| compound | space group | case | theory | remark | result | experiment |
|---|---|---|---|---|---|---|
| Ag2Na2Cl3Br | Pmm2, #25 | - | GGA-PBE | - | calculated bandgap energy 2.17 eV | - |
| Ge3Si7 | Imm2 | - | r2SCAN meta-GGA | - | hole conductivity effective mass (directional harmonic mean) 0.185 m₀ | - |
| ScAlO3 | R32 | R32 order with 88% unlike pairs | MACE-MPA-0 (machine-learned potential) | - | C44 79.19 GPa; highest phonon frequency at q = 0 for the cell used in the calculation 714.1 cm^-1; energy relative to the R32 ordering with 75% unlike pairs 6.558 meV per atom; Hill-averaged Poisson ratio 0.299; polycrystalline longitudinal sound velocity 9.056 km/s; isotropic aggregate V_S 4.852 km/s | ScAlO3 (perovskite, Pnma): longitudinal speed of sound 10.08 km/s (isotropic aggregate), transverse speed of sound 5.72 km/s (isotropic aggregate value) |
| cubic perovskite RbPbI3 | - | - | GGA-PBEsol | - | E_f -1.10 eV per atom | - |
| ordered Sn0.5Ge2.5Pb2 | I-4, #82 | - | r2SCAN meta-GGA | - | volume 31.3 Å^3/atom | - |
| MnSi2 | I4/mmm, #139 | - | r2SCAN meta-GGA | - | volume 11.6 Å^3/atom | - |
| CoNiO2 | P2/m, #10 | - | DFT-LDA | - | shortest Co nearest-neighbour distance 2.040 Å; maximum first-shell Co–neighbour separation r_max 2.049 Å | - |
| Ga3ScO6 | Cm, #8 | -1.2% biaxial strain in the (001) plane | GFN1-xTB (tight binding) | - | volume 10.6 Å^3/atom | - |
| MnFe4Co3 | Pm, #6 | - | DFT-LDA | doubtful: it includes the strain energy of another functional's geometry | E_f 0.11 eV per atom | - |
| TaNbO5 | P2/m, #10 | -1% biaxial strain in the (010) plane | GGA-PBEsol | - | a-axis lattice constant 6.132 Å; b-axis length 3.795 Å; unit-cell parameter c 7.257 Å; theoretical density 6.958 g cm⁻³; mean distance to the closest neighbouring atom 1.944 Å; shortest Ta nearest-neighbour distance 1.920 Å | - |
| W3MoO12 | I4mm | +2.4% biaxial strain in the (001) plane | GGA-PBEsol | - | volume 14.4 Å^3/atom | - |
| MoNiP2 | P-3m1, #164 | +0.8% biaxial strain in the (0001) plane | GGA-PBEsol | - | DOS near E_F (about ±0.2 eV) 0.278 states/eV per atom; elastic strain energy 1.718 meV per atom; avg. in-plane stress (+ = tension) 2.659 GPa | - |
| antifluorite Mg2Sn | Fm-3m, #225 | on the lattice of Mg2Pb | GGA-PBEsol | - | compression modulus 37 GPa | unstrained Mg2Sn (Fm-3m): bulk modulus 41.66 GPa (298 K, adiabatic) |
| Li8HfO6 | R-3, #148 | at 2.5 GPa | GGA-PBEsol | - | calculated lowest direct band-gap energy E_dir 5.728 eV | - |
| WMoS4 | Pm | +1% biaxial strain in the (001) plane, other dimensions held | GFN1-xTB (tight binding) | doubtful | average electron effective mass 0.72 m₀ | - |
| CsSnI2Br | P4/mmm, #123 | +0.8% biaxial strain in the (001) plane | DFT-LDA | - | avg. in-plane stress (+ = tension) 0.444 GPa | - |
| ZrPtSe4 | - | isolated sheet | PET-OMat-S (machine-learned potential) | - | mean in-plane stiffness (2D Young's modulus) 43.47 N/m | - |
| Co2Pt2PdNi | C2/m, #12 | -1% biaxial strain in the (001) plane | BLYP | - | total magnetic moment per atom 0.92 μB/atom | - |
| KAgBr2 | P-3m1, #164 | - | r2SCAN meta-GGA | - | volume 29.3 Å^3/atom | - |
| TiTaNbC3 | Pm, #6 | +3% shear strain between [001] and [100] | SevenNet-l3i5 (machine-learned potential) | - | elastic strain energy 6.763 meV per atom; stress in shear 6.542 GPa | - |
| AuCuSn2 | P-31m, #162 | - | PET-OMat-S (machine-learned potential) | - | lowest zone-centre optic mode frequency (negative when imaginary) 53.48 cm^-1 | - |
| LaCuHf2O6 | P4/mmm | on the lattice of LaCuTi2O6 | revPBE | doubtful | hole conductivity effective mass (directional harmonic mean) 2.798 m₀ | - |
| Pt3NiAl4 | R3 | +2.4% biaxial strain in the (0001) plane | EAM (force field) | - | elastic strain energy 5.707 meV per atom; avg. in-plane stress (+ = tension) 2.505 GPa | - |
| ZnSn3O4 | I4mm, #107 | -1% uniaxial strain along [001] | PBE+U+D3(BJ)-ATM | - | hole conductivity effective mass (directional harmonic mean) 1.218 m₀; elastic strain energy 0.192 meV per atom; σ (uniaxial, tension positive) -0.332 GPa | - |